Simulation summary

Compound; Space group; Method; Computed energy gap [eV]
Fe2HfSi; Fm-3m; DFT (r2SCAN); 0.76